When BiFeO3 (bismuth iron oxide) (space group R3c, no. 161) is calculated with GGA-PBE (remark: not the ground state), the net spin moment is 0.8 μB per atom. In the lab, BiFeO3 (perovskite) shows a saturation moment per atom of 0.01 μB (in a saturating field, 5 K, weak ferromagnetism of canted antiferromagnet, epitaxial film, SQUID magnetometry).
When C6 Hf1 Si3 Zr2 (space group P31m, no. 157) is calculated with GGA-PBE (remark: doubtful), the electron effective mass m* is 0.27 m0.
We ran rev-vdW-DF2 on Bi3 Sb1 Te6 (space group Pm, no. 6) (ε = +2.4% along [100], all other strain components zero) and found that its calculated band gap is 0.1 eV.
We ran GGA-PBEsol on Al1 B1 P2 (space group P-4m2, no. 115) (sheared by +1.5% between the [110] and [001] axes) and found that its calculated direct band gap is 0.583 eV.
When Ni6CdAlC2 (nickel cadmium aluminum carbide) (space group P4/mmm, no. 123) is calculated with WC, the near-Fermi-level density of states (DOS, window half-width ≈ 0.2 eV) is 0.551 states/eV per atom.
When Ba1 O6 Pb1 Sn1 Zr1 (space group Pmm2, no. 25) is calculated with GGA-PBE, the calculated direct band gap is 2.574 eV.
When InCu3O2 (indium copper oxide) (space group R-3m, no. 166) is calculated with GGA-PBEsol, the near-Fermi-level density of states (DOS, window half-width ≈ 0.2 eV) is 0.083 states/eV per atom.
When TiWAs2 (titanium tungsten arsenide) (space group Imm2, no. 44) (+1% biaxial strain parallel to (010)) is calculated with optB88-vdW (remark: without LO-TO splitting), the maximum zone-center phonon frequency (no LO-TO splitting) is 308 cm-1.